First-principles data

crystal; symmetry; case; method; remark; result; experiment
CuPt-ordered InGaSb2; R3m; (11-20) surface, 6.8 Å film; PBE+D3; doubtful: it includes the strain energy of another functional's geometry; surface energy 0.54 J/m2; -
orthorhombic MoGe2(0 0 1) slab; Pnma; film thickness 17.1 Å; SevenNet-l3i5 (machine-learned potential); -; surface energy 1.84 J/m2; -
tetragonal Fe2PCl; P4mm; sheet, number of layers: 3; rev-vdW-DF2; doubtful; work function 3.77 eV; -
Si4C3Ge; P-43m; P substituting for Si, 1 in 32; r2SCAN; -; density of states within about 0.4 eV of the Fermi level 0.051 states/eV per atom; -
orthorhombic HfGeO4(1 0 0) slab; Cmmm; film thickness 6.6 Å; PBE; -; calculated band gap 1.62 eV; -
WGeSi; I4mm; neutral Ge vacancy, 27-atom cell; AM05; -; density of states within about 0.4 eV of the Fermi level 0.341 states/eV per atom; -
orthorhombic WPtPd; Imm2; v_Pd^×, biaxially strained by -1.2% in the (001) plane (ordered-cell indices), supercell of 27 atoms; PBEsol; -; density of states within about 0.4 eV of the Fermi level 0.552 states/eV per atom; -
monoclinic HfNbAl6; C2/m; Ge_Al (next to 8 Al, 3 Hf and 1 Nb), 1 out of 18; PBE; -; density of states within about 0.4 eV of the Fermi level 0.241 states/eV per atom; -
trigonal LuYO3(11-20) slab; P3m1; film thickness 7.2 Å; BLYP; doubtful: it includes the strain energy of another functional's geometry; surface energy 1.29 J/m2; -
monoclinic Cd5Se2Te3; Cm; Ag_Cd (site 3 of 5), 1 out of 15; r2SCAN; doubtful: the moment doesn't fit the electron count, so bands are partly filled on this k-mesh; "calculated widest gap near the Fermi level 0.415 eV; calculated gap between filled and empty levels 0.000 eV"; undoped CdSe0.4Te0.6 (alloy): band gap 1.32 eV (minimum of gap versus composition)
cubic Y3TlZnP4; P-43m; v_Y^×, 36 atoms/cell; PBE; -; "mean outward shift of the defect site's first shell of neighbours 0.243 Å; largest shift of a host atom 0.253 Å"; -
orthorhombic CoNi4Si10; Immm; -; PBE+rVV10L; doubtful: it includes the strain energy of another functional's geometry; energy of formation -0.41 eV/atom; -
rhombohedral In2PAs(11-20) slab; R3m; film thickness 8.5 Å; PBEsol; -; surface energy 0.59 J/m2; -
tetragonal CoPtNi; I4mm; Pt_Ni^×, 27 atoms/cell; PBEsol; -; "mean outward shift of the defect site's first shell of neighbours 0.038 Å; largest shift of a host atom 0.092 Å"; -
InBP2; R3m; Hg substituting for In, 1 in 7; PBEsol; -; density of states within about 0.4 eV of the Fermi level 0.156 states/eV per atom; -
w-BN; P63mc; -; HSEsol; -; calculated band gap 6.41 eV; BN (hexagonal, P63/mmc): band gap 6.5 eV (approximate value)